Computed values

crystal; space group; case; method; remark; result; lab value
NaCa₃Dy₂Ru₆Si₆; P4mm; -; r2SCAN; -; volume 20 Å³ per atom; -
GdIn₇TeSe₁₉; P1; -; r²SCAN+rVV10; -; "shear modulus 9 GPa; Young's modulus 24 GPa"; -
Tl₂ZrO₅; Pnma; -; r2SCAN; -; "density 8.61 g/cm³; energy above competing phases 67 meV/atom; cohesive energy 4.83 eV/atom"; -
delafossite silver aluminate; R3̄m; -; an optimally tuned hybrid (PBE-based); -; "tuned share of exact exchange at short range 31.0 %; spread of the Wannier function that it's tuned on 0.88 Å²"; -
Al₂₀AsN₁₉; Pm; -; HSE06; -; computed band gap with spin-orbit coupling 0.79 eV; -
TaGeAs; Pnma; -; r2SCAN; -; "density 10.72 g/cm³; energy above competing phases 79 meV/atom; cohesive energy 5.25 eV/atom; states at Fermi level 0.14 per eV per atom"; -
In₅O₅(OH)Cl₄; P2₁/m; start: HSE06; G₀W₀@HSE06 with spin-orbit coupling; -; computed band gap 3.0 eV; -
GdBi₁₁O₁₂(SO₃)₆; P1; -; r2SCAN; the magnetic order is undecided; "largest atomic moment 6.88 μB; magnetisation 0.12 T; lead of parallel spins over the best other order 0.0 meV per magnetic atom"; -
NbAsO₄; P2₁/c; -; r²SCAN+rVV10; -; net magnetic moment 0.0 μB per atom; -
MgZnBe₂Se₃S; Pm; -; r²SCAN+rVV10; -; volume 20 Å³ per atom; -
(100) Pt₁₄CuGe surface; P2/m; -; r2SCAN; -; surface energy 1.5 J/m²; -
BAs (boron arsenide); P6₃mc; (101̄6) face; r2SCAN; -; surface energy 1.6 J/m²; -
(100) Ba₄TiBi₄ surface; C2/c; -; r²SCAN+rVV10; -; surface energy 0.4 J/m²; -
LaHfTaO₆; P312; -; r2SCAN; -; "density 7.66 g/cm³; energy above competing phases 49 meV/atom; cohesive energy 7.48 eV/atom"; -
(110) MnRhGe surface; Ima2; -; r2SCAN; -; surface energy 1.6 J/m²; -
(001) BaAg₂GeSeS₃ surface; Cm; -; r2SCAN; -; surface energy 0.3 J/m²; -
Zr₃Ge₂C₂; R3̄m; -; PBEsol; -; "density 6.61 g/cm³; energy above competing phases 126 meV/atom; states at Fermi level 0.23 per eV per atom"; -
(010) Na₂Co₅O₁₀ surface; P2₁/m; -; r²SCAN+U+rVV10; -; ionization potential 3.6 eV; -
VF₄ (vanadium tetrafluoride); P2₁/c; -; r²SCAN+U+rVV10; -; net magnetic moment 0.0 μB per atom; -
Ba12Zn11Zr2SnS28; Fmm2; -; HSEsol; -; formation energy -1.7 eV per atom; -
Ni₃CoO₄; Pm3̄m; -; r²SCAN+U; -; bulk modulus 207 GPa; -
CsNaMoO₄; F4̄3m; -; HSE06; -; computed least direct gap 5.70 eV; -
MnAs; Fm-3m; -; r2SCAN; -; "density 6.04 g/cm³; cohesive energy 3.45 eV/atom; states at Fermi level 0.298 per eV per atom"; MnAs (P63/mmc): density 6.18 g/cm³
ScInTeO6; P321; -; r2SCAN; -; "density 5.84 g/cm³; energy above competing phases -2 meV/atom; cohesive energy 5.00 eV/atom"; -
Sc₅Ir₄Ga; Cmmm; -; r2SCAN; -; formation energy -1.0 eV per atom; -
Ba₂HfOsO₆; Fm3̄m; neutral oxygen monovacancy; r2SCAN; -; change of the net moment by a vacancy 0.00 μB; -
(001) Fe₃RuPd₁₂ surface; P4/mmm; -; r2SCAN; -; surface energy 1.9 J/m²; -
NaTl₂NbO₄; Pmn2₁; -; HSE06; -; formation energy -1.8 eV per atom; -
EuWO4; I41/a; -; r2SCAN; -; net magnetic moment 1.2 μB per atom; -
ZrGe (zirconium monogermanide); Cmcm; -; r2SCAN; -; "density 7.25 g/cm³; energy above competing phases 12 meV/atom; cohesive energy 5.64 eV/atom; states at Fermi level 0.30 per eV per atom"; -
Ti₂Co₂Au₂Al; I4/mmm; -; r2SCAN; -; volume 14 Å³ per atom; -
MgSi₃₀As₃₄; C2/m; -; HSE06; -; computed least direct gap 0.85 eV; -